We ran PBE+U on cubic K$_{2}$TlFeF$_{6}$ (Fm-3m, No. 225) and found that its enthalpy of formation is -2.70 eV per atom. We ran DFT-r2SCAN on monoclinic Ta$_{3}$VN$_{4}$O$_{4}$ (Cm, No. 8) (remark: doubtful) and found that its electron effective mass m* is 1.90 m_e. We ran Stillinger-Weber (force field) on trigonal Hg$_{3}$S$_{2}$Se (P31m, No. 157) and found that its elastic modulus C$_{44}$ is 20.08 GPa, its polycrystalline Poisson's ratio ν (Hill average) is 0.341, its longitudinal wave velocity of the polycrystalline aggregate is 3.412 km/s, its shear sound speed (polycrystalline) is 1.678 km/s and its elastic-constant Debye temperature T$_{D}$ is 189.1 K. When orthorhombic InGa$_{2}$As$_{3}$ (Imm2, No. 44) (using the InGa$_{2}$P$_{3}$ cell parameters) is calculated with LAK, the theoretical direct gap E$_{g}$,dir is 1.580 eV. We ran HSE06@PBE on a sheet of Hf2ZrS6 (-1% biaxial strain in its plane) and found that its theoretical band gap is 1.93 eV. When MoTaW2 (P4/mmm) is calculated with EAM (force field), the Voigt–Reuss–Hill shear modulus is 122.8 GPa, the VRH Young's modulus is 319.2 GPa, the elastic modulus C$_{11}$ is 434.2 GPa, the elastic modulus C$_{12}$ is 177.7 GPa, the elastic modulus C$_{13}$ is 188.3 GPa and the elastic modulus C$_{33}$ is 408.5 GPa. We ran AM05+SOC on hexagonal SnGe (P6$_{3}$/mmc, No. 194) and found that its N(E) within ~0.2 eV of E$_{F}$ is 0.511 states/eV per atom. We ran DFT-PBEsol on monoclinic MgCdZnO$_{3}$ (P2$_{1}$, No. 4) ((001) in-plane biaxial strain of -3%) (remark: doubtful: it relaxed to a cell whose proportions differ from the given one's by over 8%) and found that its m$_{h}$* (harmonic average over directions) is 0.690 m_e, its E$_{strained}$ − E$_{unstrained}$ is 11.43 meV atom⁻¹ and its average in-plane normal stress (+ tensile, − compressive) is -4.837 GPa.